## SiH₃Cl adsorbate on the Si-terminated (011) surface of IrSi (axis setting b < a < c) precovered with 19.1 Ir atoms per nm², slab area 1.57 × 10⁻¹⁴ cm² per cell
rev-vdW-DF2 results
remark: this method missed its lab check on clean surfaces; it may split as it lands
E_ads (negative if bound): -0.65 eV

## OH on the bare (110) surface of rutile GeO₂, adsorbed without dissociation, 0.93/nm²
rev-vdW-DF2//r2SCAN+rVV10 results
remark: not checked against measurements; a self-trapped state could be lower; the gap nearly closes, so it's sensitive to the cell and method; depends on the slab's thickness
adsorption energy E_ads (negative = exothermic): -1.65 eV

## PH₃ at the mono-F-terminated Si(111) surface, one F per topmost Si, adsorbed without dissociation, 0.87/nm²
HSE06-D3//r2SCAN+rVV10 results
remark: not checked against measurements; an idealized termination
adsorption energy E_ads (negative = exothermic): -0.23 eV

## O₂ adsorbed on hydroxyl-terminated MgO(111) with 13.1 bridging OH groups per nm², adsorbed without dissociation, 1.09/nm²
HSE06-D3//r2SCAN+rVV10 results
remark: not checked against measurements; the gap nearly closes, so it's sensitive to the cell and method
adsorption energy E_ads (negative = exothermic): -0.10 eV

## TiBr₄/Al₃Ti(110) (Al-terminated, Al precoverage 17.1 nm⁻²), slab area 1.4 × 10⁻¹⁴ cm² per cell
RPBE//rev-vdW-DF2 results
remark: the same calculation in rev-vdW-DF2 missed its lab check on clean surfaces
E_ads (negative if bound): 0.13 eV

## Si2H6 adsorbed on Si-terminated NiSi2(111) precovered with 7.8 CO per nm², 1.15 nm² cell
rev-vdW-DF2 results
remark: this method missed its lab check on clean surfaces; the surface itself rearranges; the layer rearranges into a lower form than its reference; the layer has a lower arrangement that the search missed; the layer is metastable
E_ads (negative if bound): -0.49 eV
ΔE_ads relative to the clean surface (positive = weaker adsorption): -0.13 eV

## adsorbed RuO₄ on θ-phase TaN(0001) with every next-layer N site taken by NH, adsorbed without dissociation, 1.12/nm²
vdW-DF2 results
remark: not checked against measurements; an idealized termination; a bond of the surface opens
adsorption energy E_ads (negative = exothermic): -3.62 eV

## AsH₃ on amorphous Al₂O₃ with fluorine at 7.2 per nm², adsorbed without dissociation, 0.90/nm²
RPBE-D3//r2SCAN+rVV10 results
remark: not checked against measurements; one small patch, and a learned potential made the glass; the surface is metastable, as it has a lower form
adsorption energy E_ads (negative = exothermic): -0.66 eV